Within hybrid DFT (HSE06), Mg_In near the a-HfO2/a-In3GaZn2O8 interface (3.2 Å into the amorphous In3GaZn2O8 from interface 1) (remark: one site in one model; shallow levels aren't counted) is found to have an energetically favored charge state with the Fermi level at the top of the valence band of amorphous In3GaZn2O8 of 1 e and a q at EF = E_CBM of amorphous In3GaZn2O8 of -1 e.